First-principles data

* tetragonal TiVTa6 (#123): GGA-PBEsol near-Fermi-level density of states (DOS, window half-width ≈ 0.2 eV) 1.592 states/eV per atom, modulus of rigidity (Hill average) 53.11 GPa, polycrystalline Young's modulus (Hill) 145.8 GPa, elastic stiffness constant C11 268.2 GPa, elastic stiffness constant C12 150.0 GPa, elastic stiffness constant C13 155.9 GPa
* rhombohedral MgCdPd3Si (#160), +0.8% uniaxial strain along [1-100]: LDA near-Fermi-level density of states (DOS, window half-width ≈ 0.2 eV) 0.218 states/eV per atom
* trigonal BaYPd2Ga2 (#164): r²SCAN near-Fermi-level density of states (DOS, window half-width ≈ 0.2 eV) 0.713 states/eV per atom, direction-averaged Drude plasma frequency 4.335 eV, basal-plane Drude plasma energy ħω_p 5.035 eV, c-axis Drude plasma frequency 2.387 eV, orientation-averaged ρλ product 14.87 10⁻¹⁶ Ω m², ab-plane ρ × λ 11.70 10⁻¹⁶ Ω m²
* Mo2ZnC (P-6m2): BLYP near-Fermi-level density of states (DOS, window half-width ≈ 0.2 eV) 0.511 states/eV per atom, average Fermi velocity 2.698 10⁵ m/s
* tetragonal BaZnSnSi2 (#119), on the lattice of BaZnAlSi2: GGA-PBEsol near-Fermi-level density of states (DOS, window half-width ≈ 0.2 eV) 0.477 states/eV per atom, direction-averaged Drude plasma frequency 5.288 eV, basal-plane Drude plasma energy ħω_p 4.839 eV, c-axis Drude plasma frequency 6.089 eV, orientation-averaged ρλ product 12.68 10⁻¹⁶ Ω m², ab-plane ρ × λ 16.41 10⁻¹⁶ Ω m²
* hexagonal NiCu2Sn2 (#187): HSE12s near-Fermi-level density of states (DOS, window half-width ≈ 0.2 eV) 0.195 states/eV per atom
* Ru3IrGeSi3 (R3): r2SCAN+rVV10 near-Fermi-level density of states (DOS, window half-width ≈ 0.2 eV) 0.589 states/eV per atom
* Ru5Ni (P-6m2), at 5 GPa: GGA-PBEsol near-Fermi-level density of states (DOS, window half-width ≈ 0.2 eV) 0.939 states/eV per atom
* orthorhombic Ca2MgPd2 (#71), +2.4% biaxial strain in the (001) plane: HSE near-Fermi-level density of states (DOS, window half-width ≈ 0.2 eV) 0.360 states/eV per atom, strain energy 8.338 meV atom⁻¹, average in-plane stress (tensile positive) 2.445 GPa
* WAlS4 (Cmmm): optPBE-vdW near-Fermi-level density of states (DOS, window half-width ≈ 0.2 eV) 0.613 states/eV per atom
* orthorhombic CoNiAgIr (#25): r²SCAN near-Fermi-level density of states (DOS, window half-width ≈ 0.2 eV) 0.905 states/eV per atom, average Fermi velocity 2.661 10⁵ m/s, near-EF spin polarization -54.29 %, largest atomic spin magnetic moment 2.151 Bohr magnetons
* trigonal In3AsSb2 (#164): OFR2 near-Fermi-level density of states (DOS, window half-width ≈ 0.2 eV) 0.552 states/eV per atom
* tetragonal RuIrGe2 (#123), on the lattice of RuNiGe2: r²SCAN near-Fermi-level density of states (DOS, window half-width ≈ 0.2 eV) 0.572 states/eV per atom, average Fermi velocity 4.185 10⁵ m/s, direction-averaged Drude plasma frequency 6.744 eV, basal-plane Drude plasma energy ħω_p 6.746 eV, c-axis Drude plasma frequency 6.742 eV, orientation-averaged ρλ product 8.570 10⁻¹⁶ Ω m²
* hexagonal zinc germanium nitride (#194): PBEsol+SOC (remark: doubtful) near-Fermi-level density of states (DOS, window half-width ≈ 0.2 eV) 0.256 states/eV per atom
* rhombohedral LiNiTe2 (#166): HSE near-Fermi-level density of states (DOS, window half-width ≈ 0.2 eV) 0.596 states/eV per atom, average Fermi velocity 4.835 10⁵ m/s
* trigonal ScZn2 (#164): HSE near-Fermi-level density of states (DOS, window half-width ≈ 0.2 eV) 0.463 states/eV per atom
* orthorhombic Ti5Cu (#65), on the lattice of V5Cu: r²SCAN near-Fermi-level density of states (DOS, window half-width ≈ 0.2 eV) 1.432 states/eV per atom
* tetragonal MgWRu2 (#123): WC near-Fermi-level density of states (DOS, window half-width ≈ 0.2 eV) 0.378 states/eV per atom, average Fermi velocity 4.167 10⁵ m/s
* MoSi2-type Au2Al (#139), +1% biaxial strain in the (001) plane, other dimensions held: HSE near-Fermi-level density of states (DOS, window half-width ≈ 0.2 eV) 0.213 states/eV per atom, average Fermi velocity 12.97 10⁵ m/s, strain energy 3.007 meV atom⁻¹, average in-plane stress (tensile positive) 2.836 GPa
* orthorhombic Lu2Pt2Al (#71): optB88-vdW near-Fermi-level density of states (DOS, window half-width ≈ 0.2 eV) 0.643 states/eV per atom
* La2Au3Sb (Pmm2): r²SCAN near-Fermi-level density of states (DOS, window half-width ≈ 0.2 eV) 0.456 states/eV per atom, direction-averaged Drude plasma frequency 3.014 eV, orientation-averaged ρλ product 26.38 10⁻¹⁶ Ω m²
* rhombohedral Ga5NAs4 (#160): r²SCAN near-Fermi-level density of states (DOS, window half-width ≈ 0.2 eV) 0.056 states/eV per atom
* hexagonal Pt2Te (#194), +4.5% uniaxial strain along [1-100]: BEEF-vdW near-Fermi-level density of states (DOS, window half-width ≈ 0.2 eV) 0.511 states/eV per atom
* hexagonal ZrCuIn (#194): r²SCAN near-Fermi-level density of states (DOS, window half-width ≈ 0.2 eV) 0.281 states/eV per atom, direction-averaged Drude plasma frequency 3.110 eV, basal-plane Drude plasma energy ħω_p 3.250 eV, c-axis Drude plasma frequency 2.810 eV, orientation-averaged ρλ product 28.10 10⁻¹⁶ Ω m², ab-plane ρ × λ 25.54 10⁻¹⁶ Ω m²
* rhombohedral La2Sc2AlN5 (#160): optB86b-vdW near-Fermi-level density of states (DOS, window half-width ≈ 0.2 eV) 0.054 states/eV per atom
* tetragonal Fr2ZnF5 (#123): r2SCAN+SOC (remark: doubtful: the average over energy may be far from the value at the Fermi level itself, and can even change the other way) near-Fermi-level density of states (DOS, window half-width ≈ 0.2 eV) 0.886 states/eV per atom
* Sr2NiCuSb2 (P-6m2), -1.2% biaxial strain in the (0001) plane: LDA near-Fermi-level density of states (DOS, window half-width ≈ 0.2 eV) 0.456 states/eV per atom, strain energy 4.259 meV atom⁻¹, average in-plane stress (tensile positive) -2.256 GPa
* cubic MgTiFe4 (#216): PBEsol+SOC (remark: doubtful) near-Fermi-level density of states (DOS, window half-width ≈ 0.2 eV) 0.811 states/eV per atom, largest atomic spin magnetic moment 1.794 Bohr magnetons, maximum magnitude of the site-projected orbital moment 0.044 Bohr magnetons
* Mg2Pd3Zn (P4/mmm): N12 near-Fermi-level density of states (DOS, window half-width ≈ 0.2 eV) 0.313 states/eV per atom
* cubic TiRuPtAl (#216): GGA-PBEsol near-Fermi-level density of states (DOS, window half-width ≈ 0.2 eV) 0.946 states/eV per atom, average Fermi velocity 2.528 10⁵ m/s
* tetragonal MgPt2Si (#139): HSE near-Fermi-level density of states (DOS, window half-width ≈ 0.2 eV) 0.484 states/eV per atom, average Fermi velocity 5.190 10⁵ m/s
* trigonal ZrW2Mo2C5 (#156), on the lattice of TaW2Mo2C5: HISS near-Fermi-level density of states (DOS, window half-width ≈ 0.2 eV) 0.272 states/eV per atom